gaseous Mo(CO)5(SMe2), name: pentacarbonyl(dimethyl sulfide)molybdenum; ωB97M-V//ωB97X-D3(BJ); Mo 4d share of the orbital emptied by vertical ionization: 65 %; O 2p share of the orbital emptied by vertical ionization: 17 %; C 2p share of the orbital emptied by vertical ionization: 12 %; root-mean-square radius of the orbital emptied by vertical ionization: 1.9 Å